Computed values

[ωB97M-V/SMD//B3LYP-D4] the first transition state in the aqueous cleavage of the Ga-As bond of GaCl2(H2O)-AsH2 (a cluster model of GaAs) by HBr, 3 further explicit waters, etchant at 1 mol/L, its parts already together, a path on which the metal first binds the new group; at this point: Ga-Br forms, Ga-O breaks and H transfer: Ga-As Wiberg bond order (bond to the leaving group) = 0.96, intrinsic atomic orbital charge on the central Ga = 0.56 e, intrinsic atomic orbital charge on the leaving As = -0.08 e, Ga-Br Wiberg bond order (forming bond) = 0.56